* ScGa3Al4N8 in P3m1, no. 156: mTASK direction-averaged hole mass mh (harmonic mean) 0.794 m0
* Mg2SbAs3 in C2, no. 5: GGA-PBEsol direction-averaged hole mass mh (harmonic mean) 0.285 m0, shear modulus (VRH average) 14.93 GPa, E_VRH 39.36 GPa, max. Γ phonon freq. (computed cell) 291.5 cm-1, energy relative to the composition-weighted average of MgAs2 and MgSb2 in their I4122 forms 3.777 meV/atom, Voigt-Reuss-Hill Poisson ratio ν_VRH 0.318